First-principles data

r²SCAN + defect scattering theory gives off-center C on the Pt site in Al₃Pt₂ (P3̄m1) (remark: not checked against measurements) an average residual resistivity per at.% over crystal directions, dilute limit of 52.9 μΩ cm per at.%, a specific residual resistivity along the a axis (dilute limit) of 37.5 μΩ cm per at.% and a c-axis residual resistivity per atomic percent in the dilute limit of 83.6 μΩ cm per at.%.
PBEsol + defect scattering theory gives interstitial La (Laᵢ) in lanthanum disilicide (I4₁/amd) (remark: not checked against measurements; less reliable, as a host atom has left its site) an average residual resistivity per at.% over crystal directions, dilute limit of 42.3 μΩ cm per at.%.
LAK + defect scattering theory gives off-center C on the Al site in CaAl₂ (Fd3̄m) (remark: not checked against measurements) a specific residual resistivity (dilute limit) of 18.0 μΩ cm per at.%.
LAK + defect scattering theory predicts that substitutional Ni (Ni_Au) in gold (Fm3̄m) has a specific residual resistivity (dilute limit) of 0.556 μΩ cm per at.%.